DFT results

Within PBEsol, a neutral P-on-Ni antisite defect (P_Ni) in NiSi3P4 in Fmm2 (referenced to the elemental phases, 32 atoms per supercell, biaxial ε_∥ = +0.75% in (110)) is found to have an E_f of 3.7 eV.
SnGeSb4Se4Te4 in Cm was studied in rVV10, where its ΔE_f equals -0.2 eV/atom.
The (11-20) surface of InAl3N4 in P3m1 (6.4 Å film) was studied in LDA, where its calculated bandgap energy equals 1.5 eV.
Within PBEsol, ordered InP0.75As0.25 in Amm2 is found to have a ΔE_f of -0.2 eV/atom.